Calculated properties

compound; symmetry; functional; r2SCAN electronic dielectric constant; experimental value
Ag2Se; P4/nmm; DFT (r2SCAN); 6.79; -
NbO(PO4); I-4m2; DFT (r2SCAN); 4.60; -
In8As7P; F-43m; DFT (r2SCAN); 12.81; -
BaTm2O4; Pnma; DFT (r2SCAN); 3.99; -
BiGaO3; Pcca; DFT (r2SCAN); 4.77; -
Ga2O3; I4/m; DFT (r2SCAN); 3.05; Ga2O3 (C2/m): electronic permittivity 3.72 (square of refractive index)
BeO; P6_222; DFT (r2SCAN); 3.34; BeO (alpha, P63mc): electronic permittivity 3 (300 K, approximate)
Ag3VO4; Pnma; DFT (r2SCAN); 5.20; -
Ruddlesden-Popper Ba3Zr2S7; P4_2/mnm; DFT (r2SCAN); 6.94; -
MgSe; Fm-3m; DFT (r2SCAN); 3.86; MgSe (rock salt, Fm-3m): electronic permittivity 5.9
I-Cu2WS4; -; DFT (r2SCAN); 5.76; -
layered hexagonal AlN; -; DFT (r2SCAN); 4.30; AlN (P63mc): electronic permittivity 4.6
La4SbO4I; Cmmm; DFT (r2SCAN); 6.76; -
Ca5Zr3Ge6SiTeO28; Pm; DFT (r2SCAN); 4.08; -
VAsO5; P1; DFT (r2SCAN); 3.75; -
SbAsTe3; C2/m; DFT (r2SCAN); 27.03; -